Computed values

amorphous InGaZnO4 with a low mass density of 5.53 g cm⁻³, O atom (neighbours Ga at 1.84 Å (which has 4 O), Zn at 1.89 Å (4 O), Zn at 1.95 Å (4 O)), defect-free, quenched sample 8, 1 eV broadening, energy scale calibrated to ZnO's measured peak / r2SCAN with a full core hole (remark: such values missed their lab check; a learned potential made the glass) / O K-edge onset energy (σ = 0.25 Mb) 532.24 eV / center of gravity of the O K-edge absorption from 528 to 548 eV 538.46 eV / energy of the 1st of 2 peaks in the oxygen K-edge X-ray absorption spectrum 535.5 eV / O K-edge XAS peak position (peak 2 of 2) 543.4 eV
amorphous In-Ga-Zn oxide (In:Ga:Zn = 4:1:1), O atom (of those within 4 Å) whose 1s level changes most at an O vacancy (charge 0) / LAK with a full core hole on r2SCAN geometries (remark: such values missed their lab check; a learned potential made the glass; some sites may ionize in a larger cell; some sites aren't minima in HSE06; some sites include a lasting rearrangement of the glass) / O K-edge onset (σ = 0.25 Mb, 1 eV broadening, calibrated to expt. ZnO peak, avg. of 25 sites) 531.45 eV / lowest O K-edge XAS onset energy among 25 sites (at a cross section of 0.25 Mb, broadened by 1 eV, aligned to the experimental ZnO peak) 530.55 eV / maximum O K-edge absorption onset over 25 sites (cross-section threshold 0.25 Mb, 1 eV broadening, calibrated to the measured ZnO peak) 532.33 eV / 1σ(E_onset) for O K-edge absorption over 25 sites 0.55 eV / mean E_onset at the O K edge (4 sites bonded to 2 In + 1 Ga, threshold 0.25 Mb, broadening 1 eV, calibrated to expt. ZnO peak) 531.84 eV / mean E_onset at the O K edge (3 sites bonded to 2 In + 1 Zn, threshold 0.25 Mb, broadening 1 eV, calibrated to expt. ZnO peak) 530.97 eV
amorphous In-Ga-Zn oxide (In:Ga:Zn = 2:3:1), O atom (neighbours Ga at 1.86 Å (which has 4 O), In at 2.08 Å (5 O), In at 2.09 Å (6 O)), defect-free, quenched sample 5, 1 eV broadening, energy scale calibrated to ZnO's measured peak / r2SCAN with half a core hole (remark: such values missed their lab check; a learned potential made the glass) / O K-edge onset energy (σ = 0.25 Mb) 531.73 eV / center of gravity of the O K-edge absorption from 528 to 548 eV 538.93 eV / energy of the 1st of 3 peaks in the oxygen K-edge X-ray absorption spectrum 533.6 eV / O K-edge XAS peak position (peak 2 of 3) 539.6 eV / position of the 3rd of 3 oxygen K-edge X-ray absorption peaks 544.6 eV
amorphous gallium zinc oxide with an atomic Ga:Zn ratio of 1:5, O atom (neighbours Ga at 1.82 Å (which has 4 O), Zn at 1.97 Å (4 O), Zn at 2.04 Å (4 O), Zn at 2.07 Å (4 O)), defect-free, quenched sample 5, 1 eV broadening, energy scale calibrated to ZnO's measured peak / LAK with a full core hole on r2SCAN geometries (remark: such values missed their lab check; a learned potential made the glass) / O K-edge onset energy (σ = 0.25 Mb) 532.56 eV / center of gravity of the O K-edge absorption from 528 to 548 eV 538.53 eV / O K-edge absorption peak energy (single peak) 537.7 eV
amorphous multicomponent oxide with In, Ga and Zn cations in a mole ratio of 3:2:1, O atom (of those within 4 Å) whose 1s level changes most at an O vacancy (charge +2) / r2SCAN with half a core hole (remark: such values missed their lab check; a learned potential made the glass; some sites aren't minima in HSE06; some sites include a lasting rearrangement of the glass) / mean O K-edge absorption onset over the 3 sites bonded to 3 In (cross-section threshold 0.25 Mb, 1 eV broadening, calibrated to the measured ZnO peak) 530.75 eV / mean E_onset at the O K edge (4 sites bonded to 3 In + 1 Ga, threshold 0.25 Mb, broadening 1 eV, calibrated to expt. ZnO peak) 531.78 eV / mean O K-edge absorption onset over the 3 sites bonded to 4 In (cross-section threshold 0.25 Mb, 1 eV broadening, calibrated to the measured ZnO peak) 531.01 eV / mean E_onset at the O K edge (3 sites bonded to 1 In + 2 Ga, threshold 0.25 Mb, broadening 1 eV, calibrated to expt. ZnO peak) 532.35 eV / photon energy at which the O K-edge absorption cross-section rises to 0.25 Mb (mean of the 5 sites where the absorber is bonded to 1 In, 1 Ga and 1 Zn, 1 eV broadening, calibrated on the experimental ZnO peak) 531.85 eV / photon energy at which the O K-edge absorption cross-section rises to 0.25 Mb (mean of the 3 sites where the absorber is bonded to 1 In, 1 Ga and 2 Zn, 1 eV broadening, calibrated on the experimental ZnO peak) 531.86 eV
amorphous indium gallium oxide with an atomic In:Ga ratio of 1:5, O atom (neighbours Ga at 1.81 Å (which has 4 O), Ga at 1.84 Å (4 O), Ga at 2.06 Å (6 O)), defect-free, quenched sample 3, 1 eV broadening, energy scale calibrated to ZnO's measured peak / LAK with a full core hole on r2SCAN geometries (remark: such values missed their lab check; a learned potential made the glass) / O K-edge onset energy (σ = 0.25 Mb) 532.64 eV / center of gravity of the O K-edge absorption from 528 to 548 eV 538.87 eV / energy of the 1st of 2 peaks in the oxygen K-edge X-ray absorption spectrum 535.7 eV / O K-edge XAS peak position (peak 2 of 2) 539.2 eV
amorphous indium gallium oxide with an atomic In:Ga ratio of 1:2, O atom (neighbours Ga at 1.79 Å (which has 4 O), Ga at 1.83 Å (4 O), In at 2.08 Å (5 O)), defect-free, quenched sample 7, 1 eV broadening, energy scale calibrated to ZnO's measured peak / r2SCAN with a full core hole (remark: such values missed their lab check; a learned potential made the glass) / O K-edge onset energy (σ = 0.25 Mb) 532.97 eV / center of gravity of the O K-edge absorption from 528 to 548 eV 539.03 eV / energy of the 1st of 3 peaks in the oxygen K-edge X-ray absorption spectrum 535.1 eV / O K-edge XAS peak position (peak 2 of 3) 537.4 eV / position of the 3rd of 3 oxygen K-edge X-ray absorption peaks 545.1 eV
amorphous Ga-Zn oxide (Ga:Zn = 5:1), O atom (neighbours Ga at 1.80 Å (which has 4 O), Zn at 1.92 Å (4 O), Ga at 1.93 Å (5 O)), defect-free, quenched sample 6, 1 eV broadening, energy scale calibrated to ZnO's measured peak / r2SCAN with a full core hole (remark: such values missed their lab check; a learned potential made the glass) / O K-edge onset energy (σ = 0.25 Mb) 532.80 eV / center of gravity of the O K-edge absorption from 528 to 548 eV 539.00 eV / energy of the 1st of 3 peaks in the oxygen K-edge X-ray absorption spectrum 534.8 eV / O K-edge XAS peak position (peak 2 of 3) 536.7 eV / position of the 3rd of 3 oxygen K-edge X-ray absorption peaks 543.9 eV
amorphous multicomponent oxide with In, Ga and Zn cations in a mole ratio of 10:1:1, O atom (of a hydroxyl; neighbours In at 2.16 Å (which has 5 O), In at 2.29 Å (6 O), In at 2.46 Å (6 O); H at 0.972 Å; 0.97 Å from the defect) at interstitial H (charge +1; as a hydroxyl; nearest metals In at 2.7 Å, In at 2.7 Å, In at 2.7 Å, In at 3.2 Å and In at 3.2 Å), 1 eV broadening, energy scale calibrated to ZnO's measured peak / r2SCAN with half a core hole (remark: such values missed their lab check; a learned potential made the glass; the structure isn't a minimum in HSE06) / O K-edge onset energy (σ = 0.25 Mb) 533.64 eV / center of gravity of the O K-edge absorption from 528 to 548 eV 539.69 eV / energy of the 1st of 2 peaks in the oxygen K-edge X-ray absorption spectrum 537.4 eV / O K-edge XAS peak position (peak 2 of 2) 543.2 eV
amorphous multicomponent oxide with In, Ga and Zn cations in a mole ratio of 1:3:2, O atom (neighbours Ga at 1.86 Å (which has 4 O), Ga at 1.92 Å (4 O), Ga at 1.95 Å (3 O); 2.98 Å from the defect) at an O vacancy (charge 0; the missing O was bonded to 2 Ga and 1 Zn; nearest metals Ga at 1.6 Å, Ga at 1.7 Å, Zn at 1.8 Å, Ga at 3.7 Å and Zn at 3.9 Å), 1 eV broadening, energy scale calibrated to ZnO's measured peak / LAK with a full core hole on r2SCAN geometries (remark: such values missed their lab check; a learned potential made the glass) / O K-edge onset energy (σ = 0.25 Mb) 532.40 eV / center of gravity of the O K-edge absorption from 528 to 548 eV 538.73 eV / energy of the 1st of 3 peaks in the oxygen K-edge X-ray absorption spectrum 534.6 eV / O K-edge XAS peak position (peak 2 of 3) 537.7 eV / position of the 3rd of 3 oxygen K-edge X-ray absorption peaks 547.2 eV
amorphous indium zinc oxide with an atomic In:Zn ratio of 1:5, O atom (neighbours Zn at 1.89 Å (which has 3 O), Zn at 1.94 Å (4 O), Zn at 1.98 Å (4 O), Zn at 2.00 Å (4 O); 3.04 Å from the defect) at an O vacancy (charge +2; the missing O was bonded to 1 In and 3 Zn; nearest metals Zn at 2.4 Å, Zn at 2.5 Å, Zn at 2.7 Å, Zn at 3.1 Å and In at 3.1 Å), 1 eV broadening, energy scale calibrated to ZnO's measured peak / r2SCAN with half a core hole (remark: such values missed their lab check; a learned potential made the glass; includes a lasting rearrangement of the glass) / O K-edge onset energy (σ = 0.25 Mb) 531.71 eV / center of gravity of the O K-edge absorption from 528 to 548 eV 539.04 eV / energy of the 1st of 2 peaks in the oxygen K-edge X-ray absorption spectrum 533.6 eV / O K-edge XAS peak position (peak 2 of 2) 537.8 eV
amorphous indium gallium oxide with an atomic In:Ga ratio of 1:1, O atom (neighbours Ga at 1.88 Å (which has 4 O), In at 2.08 Å (4 O), In at 2.13 Å (4 O); 2.35 Å from the defect) at an O vacancy (charge 0; the missing O was bonded to 3 In and 1 Ga; nearest metals In at 1.6 Å, In at 2.0 Å, Ga at 2.4 Å, In at 2.4 Å and In at 3.7 Å), 1 eV broadening, energy scale calibrated to ZnO's measured peak / r2SCAN with a full core hole (remark: such values missed their lab check; a learned potential made the glass) / O K-edge onset energy (σ = 0.25 Mb) 531.29 eV / center of gravity of the O K-edge absorption from 528 to 548 eV 538.37 eV / energy of the 1st of 2 peaks in the oxygen K-edge X-ray absorption spectrum 533.1 eV / O K-edge XAS peak position (peak 2 of 2) 539.0 eV
amorphous In-Zn oxide (In:Zn = 1:1), O atom (neighbours In at 2.07 Å (which has 5 O), In at 2.21 Å (6 O), In at 2.26 Å (6 O), In at 2.51 Å (5 O); 2.67 Å from the defect) at an O vacancy (charge 0; the missing O was bonded to 4 In; nearest metals In at 1.4 Å, In at 2.0 Å, In at 2.4 Å, In at 2.5 Å and Zn at 3.3 Å), 1 eV broadening, energy scale calibrated to ZnO's measured peak / r2SCAN with half a core hole (remark: such values missed their lab check; a learned potential made the glass) / O K-edge onset energy (σ = 0.25 Mb) 530.60 eV / center of gravity of the O K-edge absorption from 528 to 548 eV 538.21 eV / energy of the 1st of 3 peaks in the oxygen K-edge X-ray absorption spectrum 532.8 eV / O K-edge XAS peak position (peak 2 of 3) 537.9 eV / position of the 3rd of 3 oxygen K-edge X-ray absorption peaks 544.3 eV
amorphous multicomponent oxide with In, Ga and Zn cations in a mole ratio of 1:3:6, O atom (neighbours Ga at 1.80 Å (which has 4 O), Zn at 1.91 Å (4 O), Zn at 1.92 Å (5 O); 3.78 Å from the defect) at an O vacancy (charge 0; the missing O was bonded to 2 Ga and 1 Zn; nearest metals Ga at 1.0 Å, Ga at 2.0 Å, Zn at 2.4 Å, Zn at 3.1 Å and Zn at 3.6 Å), 1 eV broadening, energy scale calibrated to ZnO's measured peak / LAK with a full core hole on r2SCAN geometries (remark: such values missed their lab check; a learned potential made the glass) / O K-edge onset energy (σ = 0.25 Mb) 532.40 eV / center of gravity of the O K-edge absorption from 528 to 548 eV 538.37 eV / energy of the 1st of 2 peaks in the oxygen K-edge X-ray absorption spectrum 535.9 eV / O K-edge XAS peak position (peak 2 of 2) 545.5 eV
amorphous gallium zinc oxide with an atomic Ga:Zn ratio of 2:1, O atom (neighbours Ga at 1.86 Å (which has 4 O), Ga at 1.89 Å (4 O), Ga at 1.95 Å (3 O); 3.18 Å from the defect) at an O vacancy (charge 0; the missing O was bonded to 2 Ga and 1 Zn; nearest metals Zn at 1.6 Å, Ga at 1.7 Å, Ga at 2.4 Å, Ga at 3.1 Å and Ga at 3.2 Å), 1 eV broadening, energy scale calibrated to ZnO's measured peak / LAK with a full core hole on r2SCAN geometries (remark: such values missed their lab check; a learned potential made the glass) / O K-edge onset energy (σ = 0.25 Mb) 532.55 eV / center of gravity of the O K-edge absorption from 528 to 548 eV 538.55 eV / energy of the 1st of 2 peaks in the oxygen K-edge X-ray absorption spectrum 535.4 eV / O K-edge XAS peak position (peak 2 of 2) 544.8 eV
amorphous indium zinc oxide with an atomic In:Zn ratio of 1:3, O atom (neighbours Zn at 1.95 Å (which has 4 O), Zn at 2.12 Å (4 O), In at 2.19 Å (5 O), In at 2.35 Å (6 O); 2.2 Å from the defect) at an O vacancy (charge +2; the missing O was bonded to 1 In and 4 Zn; nearest metals Zn at 2.0 Å, Zn at 2.1 Å, Zn at 2.3 Å, In at 2.4 Å and Zn at 3.0 Å), 1 eV broadening, energy scale calibrated to ZnO's measured peak / LAK with a full core hole on r2SCAN geometries (remark: such values missed their lab check; a learned potential made the glass; includes a lasting rearrangement of the glass) / O K-edge onset energy (σ = 0.25 Mb) 531.51 eV / center of gravity of the O K-edge absorption from 528 to 548 eV 538.09 eV / energy of the 1st of 2 peaks in the oxygen K-edge X-ray absorption spectrum 533.6 eV / O K-edge XAS peak position (peak 2 of 2) 535.6 eV